r2SCAN+D4 gives a neutral oxygen vacancy (site 1 of 3) in BaO6Br2 (C2/c, no. 15) (36-site supercell, all Δμ = 0 relative to the elemental phases) (remark: doubtful: it includes the strain energy of another functional's geometry) a formation energy of 0.81 eV.

revTPSS predicts that a neutral boron interstitial in Ta2CN (P-6m2, no. 187) (32-site supercell, all Δμ = 0 relative to the elemental phases) (remark: doubtful: it includes the strain energy of another functional's geometry) has a formation energy of -1.90 eV.

GGA-PBEsol predicts that a neutral Ag-on-Te antisite (next to 4 Ni) in AgNi5Te8 (I-4m2) (28-atom cell, from the pure elements) has a formation energy of 1.68 eV.

HSE predicts that a neutral neon interstitial in Cs2V5O13 (I4mm, no. 107) (40-site supercell, all Δμ = 0 relative to the elemental phases) (remark: doubtful: it includes the strain energy of another functional's geometry) has a formation energy of 0.05 eV.

MACE-MPA-0 (machine-learned potential) gives a neutral native yttrium interstitial in Y8SiSe3S4 (R-3m, no. 166) (32-site supercell, all Δμ = 0 relative to the elemental phases) a formation energy of 5.53 eV.

r²SCAN predicts that a neutral P-on-Ni antisite in HfNi4P2 (P42/mnm) (28-atom cell, from the pure elements) has a formation energy of 1.63 eV.

PET-OMat-S (machine-learned potential) predicts that neutral nickel on the aluminum site (next to 6 Al, 4 Cu and 4 Ni) in CoNi2CuAl4 (P4mm, no. 99) (32-site supercell, all Δμ = 0 relative to the elemental phases) has a formation energy of 0.54 eV.

LDA predicts that a neutral native gallium interstitial in Hf2In4Ga (P4/mbm, no. 127) (28-site supercell, all Δμ = 0 relative to the elemental phases) (remark: doubtful: it includes the strain energy of another functional's geometry) has a formation energy of 0.25 eV.

SOGGA gives a neutral Y vacancy in Y2Pt2Bi (P4/mbm) (30-atom cell, from the pure elements) (remark: doubtful: it includes the strain energy of another functional's geometry) a formation energy of 4.50 eV.

OFR2 gives a neutral hydrogen interstitial in HfSnS2Te2 (P-3m1, no. 164) (24-site supercell, all Δμ = 0 relative to the elemental phases) (remark: doubtful: it includes the strain energy of another functional's geometry) a formation energy of 0.54 eV.

GGA-PBEsol predicts that a neutral magnesium vacancy (site 3 of 5) in Mg14AgIn (P4/mmm, no. 123) (32-site supercell, all Δμ = 0 relative to the elemental phases) has a formation energy of 0.74 eV.

r2SCAN+D3(BJ)-ATM predicts that a neutral zinc vacancy (next to 2 S and 2 Se) in Cd2ZnSSe2 (Pm, no. 6) (48-site supercell, all Δμ = 0 relative to the elemental phases) (remark: doubtful: it includes the strain energy of another functional's geometry) has a formation energy of 3.85 eV.

HSE gives a neutral Au vacancy in YAuGa6 (P4/mmm) (32-atom cell, from the pure elements) (remark: doubtful: it includes the strain energy of another functional's geometry) a formation energy of 0.69 eV.

HSE predicts that neutral titanium on the cobalt site in Ti2Co (I4/mcm, no. 140) (Co-rich environment, 24 atoms per supercell) (remark: doubtful: it includes the strain energy of another functional's geometry) has a formation energy of 1.80 eV.

r²SCAN predicts that a neutral Br vacancy (site 1 of 2) in Ag4Br3I (I-42m) (32-atom cell, from the pure elements) has a formation energy of 2.74 eV.

BLYP gives a neutral Ag-on-Sn antisite (6-fold site) in AgTlSn2Cl6 (P1) (30-atom cell, from the pure elements) (remark: doubtful: it includes the strain energy of another functional's geometry) a formation energy of 1.63 eV.